Computed values

- Ir in place of one Ta atom 4.0 Å below the Al-terminated Al3Ta(110) surface: rev-vdW-DF2 signed vertical distance of Ir above the clean slab's top atoms -4.19 Å, off-site displacement of Ir 0.22 Å, shortest Ir–Al distance 2.51 Å, q_Bader(Ir) -3.10 e, maximum host-atom displacement 0.10 Å
- single substitutional Ir impurity in the surface plane of Ti(0001): rev-vdW-DF2 (remark: magnetic, but relaxed without spin) signed vertical distance of Ir above the clean slab's top atoms -0.36 Å, off-site displacement of Ir 0.60 Å, shortest Ir–Ti distance 2.51 Å, q_Bader(Ir) -2.12 e, maximum host-atom displacement 0.20 Å
- Ir in place of one Si atom 5.4 Å below the Si-terminated C49-TiSi2(021) surface, axes a < c < b: rev-vdW-DF2 (remark: the real surface would probably be partly covered by its own adatoms) signed vertical distance of Ir above the clean slab's top atoms -5.54 Å, off-site displacement of Ir 0.36 Å, shortest Ir–Si distance 2.44 Å, shortest Ir–Ti distance 2.63 Å, q_Bader(Ir) -1.47 e, maximum host-atom displacement 0.24 Å